Simulation summary

| compound | system | method | top of the slab's occupied states relative to vacuum at the end of the step, with any evolved gas removed [eV] | lowest unoccupied energy level of the slab relative to vacuum after the reaction step and removal of any gaseous product [eV] | change in outward dipole moment per cell after the reaction step and removal of any gaseous product, relative to the surface before the step [e Å] |
|---|---|---|---|---|---|
| hydroxylated α-cristobalite SiO$_{2}$(101) (4.9 OH/nm², single silanols) | etch step (*O)3Si(CH3) + HF(g) → (*O)3SiF + CH4(g) (HF replacing CH3), cell area 1.63 nm² | r2SCAN+rVV10 | -8.18 | -1.57 | -0.22 |